Computed values

SnSi$_{5}$(11$\bar{2}$0) surface (space group P3m1) (6.0 Å film, hydrogen-capped) was studied in r²SCAN, where its electron affinity equals 3.28 eV.